Computed values

We ran DFT (r2SCAN) on the (001) surface of NbVMo3 (Cmcm) (8.8 Å film) and found that its specific surface energy is 2.79 J m-2.
We ran r²SCAN+rVV10 on an Ag_Co× center in tetragonal intermetallic CoAgCu3 (I4mm) (25-atom host supercell) and found that its net spin magnetization integrated over the cell is 7.294 μ_B and its max. atomic spin moment m_s is 1.884 μ_B.
When monoclinic Pb2HgO2Cl2 (C2/m) is calculated with PET-MAD-S 1.6 (machine-learned potential), the V/N is 22.3 Å^3/atom.
When a Zr_i× center in hexagonal ordered Hf0.5Zr0.5Pd2In (P-6m2) (relative to the pure elements, supercell of 32 atoms) is calculated with hybrid DFT (HSE06) (remark: doubtful: it includes the strain energy of another functional's geometry), the defect formation energy is 0.86 eV.
We ran DFT (r2SCAN) on a neutral Sb vacancy in Ga3AlP2Sb2 (C2) (32-atom cell, from the pure elements) and found that its defect formation energy is 3.27 eV.
We ran hybrid DFT (HSE06) on a monoclinic rubidium hydrosulfide(010) slab (P21/m) (film thickness 10.1 Å) and found that its calculated lowest direct bandgap is 3.921 eV.
When FeAlGe (P42/mmc) is calculated with DFT (r2SCAN), the electronic density of states near the Fermi level (within about 0.4 eV) is 0.605 states/eV per atom.
We ran DFT (PBEsol) on Zr2Ti2CrN5 (I4mm) (remark: not the ground state) and found that its net magnetization is 0.24 Bohr magnetons per atom.
When a cubic V4SiSe8(001) slab (F-43m) (film thickness 14.9 Å) is calculated with PET-OMat-S (machine-learned potential), the specific surface energy is 0.19 J m-2.
We ran PBE0 on Bi substituting for Sb in BaInSb (Pnma) (1 in 8) and found that its calculated energy gap between occupied and unoccupied states is 0.000 eV.
We ran DFT (PBEsol) on a tetragonal intermetallic SrMgPt2Zn(100) slab (I-4m2) (film thickness 8.3 Å) and found that its electronic density of states near the Fermi level (within about 0.2 eV) is 0.505 states/eV per atom.
When Sb substituting for Mo (site 3 of 3) in W3Mo3Cr2N8 (P3m1) (11.1% Sb) is calculated with DFT (PBEsol) (remark: doubtful: the cells may be in different spin or electronic states, so their differences needn't come from the stated change), the electronic density of states near the Fermi level (within about 0.4 eV) is 0.433 states/eV per atom, the net spin magnetization integrated over the cell is 0.055 μ_B and the max. atomic spin moment m_s is 1.238 μ_B.
We ran DFT (PBEsol) on a Cd_In center (5-fold site) in triclinic intermetallic Sr3In7Ga4 (P-1) (substituted fraction x = 1/14) and found that its ΔE_sub is 0.03 eV.
We ran r²SCAN+SOC on a (11-20) slab of trigonal SrLaPt2P2 (strontium lanthanum platinum phosphide) (P-3m1) (film thickness 4.1 Å) (remark: doubtful) and found that its electronic density of states near the Fermi level (within about 0.2 eV) is 0.383 states/eV per atom.
We ran hybrid DFT (HSE06) on a freestanding sheet of monoclinic Sn2InSbTe5 (P21) (2-layer slab) and found that its valence band maximum below the vacuum level is 4.70 eV.
We ran rev-vdW-DF2 on a sheet of SnAsSe3 (R3m) (1 layer) and found that its WF is 5.33 eV.
We ran hybrid DFT (HSE06) on a tetragonal intermetallic MnCoNi2(100) slab (I4/mmm) (film thickness 6.9 Å) (remark: doubtful) and found that its WF is 4.16 eV.
When a tetragonal LaYO2Te(100) slab (I4mm) (film thickness 4.0 Å) is calculated with hybrid DFT (HSE06), the calculated lowest direct bandgap is 2.628 eV.
When orthorhombic Hf2B3C (Imm2) is calculated with MACE-MPA-0 (machine-learned potential), the V/N is 9.4 Å^3/atom.
We ran PET-MAD-S 1.6 (machine-learned potential) on trigonal CoPbO6At (P312) (remark: without LO-TO splitting) and found that its highest optical phonon frequency at Γ is 578 1/cm.
We ran DFT-LDA on trigonal Ti3Mo2Si3C8 (P3m1) and found that its electronic density of states near the Fermi level (within about 0.4 eV) is 0.355 states/eV per atom.
We ran DFT (PBEsol) on monoclinic intermetallic Rh3Cu7 (C2/m) and found that its enthalpy of formation is 0.07 eV per atom.
When a Ti_Zr center (8-fold site) in hexagonal Zr5Pb3Te (zirconium lead telluride) (P63/mcm) (substituted fraction x = 1/20) is calculated with r²SCAN+SOC (remark: doubtful: it includes the strain energy of another functional's geometry), the ΔE_sub is 0.73 eV.
When a tetragonal intermetallic FeRh5Pt4(110) slab (P4/mmm) (film thickness 7.7 Å) is calculated with DFT (PBEsol) (remark: not the ground state), the mean NN distance is 2.621 angstrom, the slab thickness d between the centres of the outermost atoms is 5.665 angstrom and the minimum atomic pair distance r_min is 2.487 angstrom.
When monoclinic NbSe2Br2 (C2/m) is calculated with HSE06+D3, the calculated lowest direct bandgap is 1.923 eV and the hole effective mass (harmonic mean over directions) is 1.638 m_0.
We ran hybrid DFT (HSE06) on a freestanding sheet of monoclinic Sn2PtSe6 (tin platinum selenide) (C2/m) (number of layers: 1) (remark: doubtful: this k-mesh is coarse for a metal) and found that its CBM depth below vacuum is 4.45 eV.
When an Ag_W center in monoclinic tungsten diphosphide (6.25% Ag doping) is calculated with DFT (r2SCAN), the electronic density of states near the Fermi level (within about 0.4 eV) is 0.324 states/eV per atom.
We ran hybrid DFT (HSE06) on a F_O center (site 1 of 2) in monoclinic K2Zn3O4 (potassium zinc oxide) (C2/c) (substituted fraction x = 1/16) (remark: doubtful: it includes the strain energy of another functional's geometry) and found that its ΔE_sub is 0.17 eV.
We ran DFT (r2SCAN) on an As_Se center (site 1 of 3) in orthorhombic Ag3BiSe4 (silver bismuth selenide) (Pmn21) (substituted fraction x = 1/16) and found that its electronic density of states near the Fermi level (within about 0.4 eV) is 0.548 states/eV per atom.
We ran DFT (r2SCAN) on a freestanding sheet of trigonal ordered Ga0.5Al0.5Se0.5S0.5 (P-3m1) (number of layers: 1) (remark: doubtful: it includes the strain energy of another functional's geometry) and found that its enthalpy of formation is -0.80 eV per atom.
We ran PET-OMat-S (machine-learned potential) on Se substituting for Cl (site 1 of 2) in CuGaCl2I2 (P1) (1 in 12) and found that its ΔE_sub is 1.81 eV.
We ran DFT (PBEsol) on W4Ni9 (R-3m) and found that its bulk elastic modulus is 282 GPa.